Simulation summary

free pair of neutral silver and tantalum atoms, energies in the center-of-mass system, classical scattering by the repulsive branch of the lowest state identified by scalar-relativistic ωB97M-V (remark: not checked against measurements) => momentum-transfer cross section at 100 eV 5.07 Å², momentum-transfer cross section at 300 eV 3.34 Å², momentum-transfer cross section at 1000 eV 1.97 Å², momentum-transfer cross section at 3000 eV 1.12 Å²
free pair of neutral sodium and silver atoms, energies in the center-of-mass system, classical scattering by the repulsive branch of the lowest state identified by scalar-relativistic MP2 (remark: not checked against measurements) => momentum-transfer cross section at 100 eV 3.53 Å², momentum-transfer cross section at 300 eV 2.07 Å², momentum-transfer cross section at 1000 eV 1.02 Å², momentum-transfer cross section at 3000 eV 0.482 Å²
free pair of neutral tellurium and tantalum atoms, energies in the center-of-mass system, classical scattering by the repulsive branch of the lowest state identified by scalar-relativistic ωB97M-V (remark: not checked against measurements) => momentum-transfer cross section at 100 eV 5.76 Å², momentum-transfer cross section at 300 eV 3.69 Å², momentum-transfer cross section at 1000 eV 2.09 Å², momentum-transfer cross section at 3000 eV 1.18 Å²
free pair of neutral fluorine and nickel atoms, energies in the center-of-mass system, classical scattering by the repulsive branch of the lowest state identified by scalar-relativistic MP2 (remark: not checked against measurements) => momentum-transfer cross section at 100 eV 2.24 Å², momentum-transfer cross section at 300 eV 1.29 Å², momentum-transfer cross section at 1000 eV 0.632 Å², momentum-transfer cross section at 3000 eV 0.290 Å²
free pair of neutral cobalt and zinc atoms, energies in the center-of-mass system, classical scattering by the repulsive branch of the lowest state identified by scalar-relativistic ωB97M-V (remark: not checked against measurements) => momentum-transfer cross section at 100 eV 3.48 Å², momentum-transfer cross section at 300 eV 2.15 Å², momentum-transfer cross section at 1000 eV 1.12 Å², momentum-transfer cross section at 3000 eV 0.582 Å²
free pair of neutral hydrogen and barium atoms, energies in the center-of-mass system, classical scattering by the repulsive branch of the lowest state identified by scalar-relativistic LDA (remark: not checked against measurements) => momentum-transfer cross section at 100 eV 1.39 Å², momentum-transfer cross section at 300 eV 0.625 Å², momentum-transfer cross section at 1000 eV 0.224 Å², momentum-transfer cross section at 3000 eV 0.0728 Å²
an isolated pair of neutral Ta and Tl atoms, lowest electronic state found, classical scattering by the repulsive part of the potential, by centre-of-mass energy by scalar-relativistic ωB97M-V (remark: not checked against measurements) => momentum-transfer cross section at 100 eV 5.87 Å², momentum-transfer cross section at 300 eV 3.82 Å², momentum-transfer cross section at 1000 eV 2.26 Å², momentum-transfer cross section at 3000 eV 1.32 Å²
free pair of neutral indium and lanthanum atoms, energies in the center-of-mass system, classical scattering by the repulsive branch of the lowest state identified by scalar-relativistic LDA (remark: not checked against measurements) => momentum-transfer cross section at 100 eV 5.77 Å², momentum-transfer cross section at 300 eV 3.63 Å², momentum-transfer cross section at 1000 eV 2.07 Å², momentum-transfer cross section at 3000 eV 1.11 Å²
free pair of neutral zinc and mercury atoms, energies in the center-of-mass system, classical scattering by the repulsive branch of the lowest state identified by scalar-relativistic PBE0 (remark: not checked against measurements) => momentum-transfer cross section at 100 eV 4.79 Å², momentum-transfer cross section at 300 eV 3.07 Å², momentum-transfer cross section at 1000 eV 1.71 Å², momentum-transfer cross section at 3000 eV 0.956 Å²
free pair of neutral rhodium and gold atoms, energies in the center-of-mass system, classical scattering by the repulsive branch of the lowest state identified by scalar-relativistic MP2 (remark: not checked against measurements) => momentum-transfer cross section at 100 eV 5.30 Å²
free pair of neutral chlorine and manganese atoms, energies in the center-of-mass system, classical scattering by the repulsive branch of the lowest state identified by scalar-relativistic r²SCAN (remark: not checked against measurements) => momentum-transfer cross section at 100 eV 3.07 Å², momentum-transfer cross section at 300 eV 1.82 Å², momentum-transfer cross section at 1000 eV 0.922 Å², momentum-transfer cross section at 3000 eV 0.428 Å²
an isolated pair of neutral Au and Hg atoms, lowest electronic state found, classical scattering by the repulsive part of the potential, by centre-of-mass energy by scalar-relativistic Hartree-Fock (remark: not checked against measurements) => momentum-transfer cross section at 100 eV 6.22 Å², momentum-transfer cross section at 300 eV 4.09 Å², momentum-transfer cross section at 1000 eV 2.39 Å², momentum-transfer cross section at 3000 eV 1.38 Å²